First-principles data

| formula | system | theory | remark | result |
|---|---|---|---|---|
| tetragonal Hf0.5Zr0.5O2 (P42/nmc) | on a (001) polar-phase template at 0% epitaxial strain, in its own energetically favored orientation, one Hf16Zr16O64 quasirandom configuration | DFT (LDA) | the same calculation in r2SCAN+rVV10 missed its lab check | ε_r^S (static, mean) 53.5; out-of-plane static dielectric constant (constant strain, c axis in plane) 71.7; ε_min^S (static, smallest principal value) 18.6; intermediate principal component of the static permittivity tensor (clamped) 70.0; largest principal static ε_r at constant strain 71.9 |
| tetragonal Hf0.5Zr0.5O2 (P42/nmc) with cation sites 6.25% occupied by Al and O sites 1.56% vacant for compensation and 1.56% vacant uncompensated | fully relaxed, single Hf15Zr15Al2O62 SQS | DFT (PBEsol) | the same calculation in r2SCAN+rVV10 missed its lab check; the cell is held, and may deform if free; linear only in small fields; functionals disagree widely; the atoms moved further after the cell was relaxed, which leaves some stress | ε_r^S (static, mean) 70.2; ε_min^S (static, smallest principal value) 20.4; intermediate principal component of the static permittivity tensor (clamped) 75.8; largest principal static ε_r at constant strain 114.4 |
| La-doped monoclinic Hf0.5Zr0.5O2 (P21/c) with La on 12.5% of cation sites and charge-compensating vacancies on 3.12% of O sites | on a (001) polar-phase template at -2% epitaxial strain, in its own energetically favored orientation, one Hf14Zr14La4O62 quasirandom configuration | DFT (PBEsol) | not checked against measurements | ε_r^S (static, mean) 20.2; static relative permittivity perpendicular to the film plane, strain held fixed, long axis along the normal and twofold axis lying in the plane 17.9; mean optical dielectric constant 5.08; ε_min^S (static, smallest principal value) 17.8; intermediate principal component of the static permittivity tensor (clamped) 20.3; largest principal static ε_r at constant strain 22.5 |
| rutile TiO2 with 2 Bi for Ti and 1 O vacancy in 16 formula units | lowest arrangement found, stress-free, space group Cm, the ideal rutile cell's axes a ≤ b, single domain at 0 K and fixed strain | r2SCAN+rVV10 with PBEsol's Born charges and ε∞ | this method missed its lab check; the rutile cell can't hold a distortion that may lower it; the cell is polar, so this may be a frozen ferroelectric's response; undoped rutile TiO2 comes out much too soft | orientationally averaged static dielectric constant 194; static κ along the a axis 156; zero-frequency dielectric constant for E ∥ b 156; static k value in the c direction 271 |
| perovskite-phase SrTiO3 with Zr occupying 1 of the Ti sites in 4 formula units | (001) film, +3% biaxial strain, space group P1, pseudocubic axes with a ≤ b, single domain, T = 0 K, constant strain | r2SCAN+rVV10 with PBEsol's Born charges and ε∞ | this method missed its lab check; a very soft mode makes the permittivity uncertain normal to the film; for one orientation of the dopants; the cell is polar, so this may be a frozen ferroelectric's response; its symmetry isn't settled; omits the quantum motion that keeps real SrTiO3 non-polar | orientationally averaged static dielectric constant 149; out-of-plane static dielectric constant 344; static κ along the a axis 50.8; zero-frequency dielectric constant for E ∥ b 52.4; static k value in the c direction 344 |
| polar orthorhombic (Pca21) HfO2 with In on 6.25% of the cation sites and compensating vacancies on 1.56% of the O sites | (111) film at 0% biaxial strain, one quasi-random Hf30In2O63 cell | DFT (r2SCAN) | not checked against measurements | ε_r^S (static, mean) 21.3; static dielectric constant normal to the film at fixed strain 21.1; mean optical dielectric constant 4.67; κ along the long axis a (static, fixed strain) 18.8; constant-strain static dielectric constant, b-axis component 22.8; ε_33^S (static, polar axis c) 22.3 |
| Ti-doped t-ZrO2 (P42/nmc, 6.25% Ti on cation sites) | on a (111) polar-phase template at +3% epitaxial strain, in its own energetically favored orientation, one Zr30Ti2O64 quasirandom configuration | DFT (r2SCAN) | the same calculation in r2SCAN+rVV10 missed its lab check; the tetragonal cell is distorted, and is tetragonal only on average | ε_r^S (static, mean) 61.5; strain-clamped static relative permittivity normal to the film, c axis at about 55° to the normal 32.4; ε_min^S (static, smallest principal value) 18.6; intermediate principal component of the static permittivity tensor (clamped) 38.1; largest principal static ε_r at constant strain 127.9 |
| perovskite SrTiO3 supercell of 4 formula units with 1 Ti replaced by Al and 1 H added interstitially | most favorable arrangement found, cell and ions relaxed, space group P1, pseudo-cubic axes with a ≤ b ≤ c, monodomain fixed-strain response at 0 K | DFT (PBEsol) | the same calculation in r2SCAN+rVV10 missed its lab check; the cell is polar, so this may be a frozen ferroelectric's response; omits the quantum motion that keeps real SrTiO3 non-polar | orientationally averaged static dielectric constant 98.8; static κ along the a axis 48.0; zero-frequency dielectric constant for E ∥ b 183; static k value in the c direction 65.0 |
| Mo:Hf0.5Zr0.5O2, tetragonal P42/nmc, 12.5% cation-site substitution with 6.25% cation-site vacancies as charge compensation | fully relaxed, single Zr14Hf12Mo4O64 SQS | DFT (r2SCAN) | the same calculation in r2SCAN+rVV10 missed its lab check; the tetragonal cell is distorted, and is tetragonal only on average | ε_r^S (static, mean) 31.5; ε_min^S (static, smallest principal value) 23.7; intermediate principal component of the static permittivity tensor (clamped) 34.4; largest principal static ε_r at constant strain 36.6 |
| tetragonal (P42/nmc) HfO2 with La on 3.12% of the cation sites and Nb on 3.12% of the cation sites | stress-free, one quasi-random Hf30LaNbO64 cell | DFT (r2SCAN) | the same calculation in r2SCAN+rVV10 missed its lab check; the tetragonal cell is distorted, and is tetragonal only on average | ε_r^S (static, mean) 30.9; ε_min^S (static, smallest principal value) 18.3; intermediate principal component of the static permittivity tensor (clamped) 36.9; largest principal static ε_r at constant strain 37.6 |
| Ba-doped monoclinic Hf0.5Zr0.5O2 (P21/c) with Ba on 3.12% of cation sites and charge-compensating vacancies on 1.56% of O sites | on a (001) polar-phase template at +3% epitaxial strain, in its own energetically favored orientation, one Zr16Hf15BaO63 quasirandom configuration | DFT (r2SCAN) | not checked against measurements | ε_r^S (static, mean) 19.9; out-of-plane static dielectric constant at constant strain, long and twofold axes lying in the film plane 21.4; mean optical dielectric constant 4.66; ε_min^S (static, smallest principal value) 17.0; intermediate principal component of the static permittivity tensor (clamped) 21.1; largest principal static ε_r at constant strain 21.6 |
| Ge-substituted anatase TiO2 (7 Ge on Ti sites per 8 formula units) | single quasi-random structure, sp. gr. P-42m, a ≤ b (ideal anatase axes), single domain at 0 K, cell fixed at its stress-free shape and volume | r2SCAN+rVV10 with PBEsol's Born charges and ε∞ | this method missed its lab check | orientationally averaged static dielectric constant 12.2; static κ along the a axis 13.6; zero-frequency dielectric constant for E ∥ b 13.6; static k value in the c direction 9.29 |